DFT results

| Formula | Method | Remark | Schottky barrier to the conduction band [eV] | Schottky barrier to the valence band [eV] |
|---|---|---|---|---|
| nickel monosilicide/silicon(110) interface, with segregated Li | r2SCAN with HSE06 band edges | this method failed its lab check | 0.39 | 0.73 |
| LuRh₂(111) (Fd3̄m)/beryllium silicon nitride (010) (Pna2₁) | r2SCAN+rVV10 with HSE06 band edges | this method failed a lab check: a barrier's change between two metals on one substrate | 2.98 | 3.52 |